Formula  Case  Functional  Remark  Result
gaseous RuOBr4  name: tetrabromooxoruthenium  binary-encounter-Bethe (BEB) theory on Hartree-Fock orbitals with an ωB97M-V threshold  not checked against measurements; Hartree-Fock's electronic state may differ from DFT's  k_iz (Maxwellian, T_e = 2 eV) 4.8e-16 m³/s; k_iz (Maxwellian, T_e = 3 eV) 4.2e-15 m³/s; k_iz (Maxwellian, T_e = 5 eV) 2.8e-14 m³/s; k_iz (Maxwellian, T_e = 10 eV) 1.4e-13 m³/s
a-InGaZnO₄ (cooling rate 270 K/ps)  O atom (bonded to 2 In and 1 Zn; 2.98 Å from the defect) at an O vacancy holding one H (charge -1; as H on metal; the missing O was bonded to 1 In and 3 Zn; nearest metals In at 1.6 Å, In at 1.8 Å, Zn at 2.0 Å, Zn at 3.6 Å and In at 3.9 Å)  r²SCAN  such values missed their lab check; a learned potential made the glass; metals trap two of the electrons, and in HSE06 such forms are almost never as stable as charge +1; includes a lasting rearrangement of the glass  oxygen-17 quadrupolar coupling C_Q 3.96 MHz; EFG asymmetry parameter η 0.41
AlH(CH₃)F surface species on an Al₃Ta(110) slab with aluminum termination  -  rev-vdW-DF2  -  aluminum–fluorine bond length in the adsorbate 1.87 Å; aluminum–hydrogen bond length in the adsorbate 1.81 Å
free-standing SnO₂(100) thin film (rutile, P42/mnm, 6 cation layers)  2×1 supercell, 2 NH₃ adsorbed on each surface per 30 Å² cell  r2SCAN+rVV10  the same calculation in HSE06 missed its lab check; sensitive to the arrangement of H; the k-mesh can miss a band edge  ionisation energy I from bulk E_v (mean of top and bottom faces) 4.86 eV
amorphous In2O3  In atom (bonded to 5 O; 2.64 Å from the defect) at an O vacancy holding two H (charge +2; as one H on metal and a hydroxyl; the missing O was bonded to 4 In; nearest metals In at 2.0 Å, In at 2.1 Å, In at 2.7 Å, In at 2.8 Å and In at 3.8 Å)  r²SCAN  such values missed their lab check, which had only other elements; a learned potential made the glass  ¹¹⁵In nuclear quadrupole coupling constant (C_Q) 178 MHz; EFG asymmetry parameter η 0.37
CCHCCHCH(C)O* → CCHCCCH(C)O* + H* on Ru(101̄5)  -  rev-vdW-DF2  not checked against measurements  ΔE_rxn (species adsorbed separately) 0.09 eV
clean TiN (100) facet  reaction Ru(tmm)(CO)3 → Ru(tmm)(CO)2* + CO* (Ru(tmm)(CO)3 = tricarbonyl(trimethylenemethane)ruthenium) at a full inhibitor layer of aniline (bound by aniline → C6H6N* + ½ H2; 4.5 per nm²), less one molecule per cell,, 1.78 nm² surface unit cell  r2SCAN+rVV10  not checked against measurements  adsorbed-product state energy with respect to the isolated reactants 0.11 eV
reaction Cu(dmap)2* → Cu(CH3N(CH3)CH2CH(CH2)O)(dmap)* + H* on Al-terminated θ-CuAl2(001) precovered with 15.9 Al per nm²  1.83 nm² cell, dmap: 1-dimethylamino-2-propoxide  harmonic transition-state theory on r2SCAN+rVV10//rev-vdW-DF2  the same calculation in rev-vdW-DF2 missed its lab check on clean surfaces' barriers; an adsorbed state may be short-lived; the surface itself rearranges; only an estimate, as no saddle converged; may be too fast, as any rise to the separated fragments isn't counted  lg(k_fwd/s⁻¹) at 200 °C -9.3; lg(k_fwd/s⁻¹) at 300 °C -5.8; lg(k_fwd/s⁻¹) at 400 °C -3.2
bare W(110)  reaction Mo(NtBu)2(NMe2)2 → Mo(NtBu)(NMe2)2* + NtBu* (Mo(NtBu)2(NMe2)2 = bis(tert-butylimido)bis(dimethylamido)molybdenum) at a full inhibitor layer of trimethoxy(propyl)silane (bound by Si(nPr)(OMe)3 → SiC5H13O2* + CH2O* + ½ H2; 2.0 per nm²), 1.48 nm² cell  rev-vdW-DF2//r2SCAN+rVV10  not checked against measurements; from a constrained structure, not a true saddle; its electronic state is in doubt  apparent barrier (transition state vs. separated reactants) 7.49 eV; activation energy from the adsorbed state 8.25 eV; shift of the transition-state energy by the inhibitor, inhibited less uninhibited surface, each at its best site 11.94 eV
an isolated pair of neutral P and Mo atoms  lowest electronic state found, positive if the Mo end is positive  scalar-relativistic r2SCAN  -  μ(R = 0.5 Å) 0.09 D; μ(R = 0.6 Å) 0.09 D; μ(R = 0.7 Å) 2.72 D; μ(R = 0.8 Å) 2.21 D; μ(R = 0.9 Å) 0.07 D; μ(R = 1 Å) 1.29 D
bare monoclinic ZrO2(-111)  ordered monolayer of the sulfonic acid C18H38O3S (R-SO3H → RSO3* + H*, R = octadecyl, H* on a surface anion), 4.51 molecules per nm², 2 per cell  rev-vdW-DF2  this kind of calculation missed its lab check  z_max(molecules) − z_max(uncoated surface), excluding H atoms 20.0 Å
two-step (AB) thermal ALD of Mo on single-crystal Mo(321), A = MoCl₅, B = Si₂H₆  doses: 10 Pa for 2 s then 100 Pa for 10 s, with 5 s purges  a mean-field microkinetic model on r2SCAN+rVV10//rev-vdW-DF2 (worse than guessing on published processes)  this model missed its lab check; every site acts as a step edge in the model; some by-products' volatility is assumed; self-limited growth  net Mo gain per ALD cycle at a substrate temperature of 300 °C 0.62 atoms/nm²; net Mo gain per ALD cycle at a substrate temperature of 400 °C 3.0 atoms/nm²